Computed values

r²SCAN molecular dynamics predicts that one impact of a neutral 25 eV Ar atom on hydroxylated monoclinic HfO2(-111), with 2.3 terminal OH and 2.3 bridging OH per nm², after 3.1 exchanges per nm² of OH for Cl (incident along the normal, aimed at a point 0.1 Å from the highest Hf atom, on a line that passes 1.87 Å from O at the top and 0.10 Å from Hf 1.0 Å below the top, slab at 0 K) (remark: not checked against measurements; one trajectory, not a mean) has an outgoing angle of the reflected argon atom with respect to the surface normal of 22 degrees and a lab-frame scattering angle of reflected Ar w.r.t. its incident direction of 158 degrees.